First-principles data

compound; system; method; remark; segregation energy from the film's middle (negative if favorable) [eV per Be]
substrate-free HfO2 film 6 cation layers thick, cut parallel to the (-111) plane of the monoclinic P21/c crystal; bare, doped with 1 Be for Hf and 1 O vacancy per 44 Å² cell, dopants in the second cation layer; one-shot HSE06 on r2SCAN+rVV10 orbitals and geometries; the same calculation in r2SCAN+rVV10 missed its lab check; -0.575